DFT results

## orthorhombic SnGeSi (Imm2)
HSE12s results
calculated band gap: 0.56 eV

## GaAlN2 (R3m)
GGA-PBEsol results
remark: without LO-TO splitting
highest zone-center phonon: 777 cm⁻¹

## Sr2Mg3CdIn2Sn2 (C2)
vdW-DF-cx results
calculated band gap: 0.00 eV

## W2N (P63/mmc)
LDA results
volume: 11.7 Å³ per atom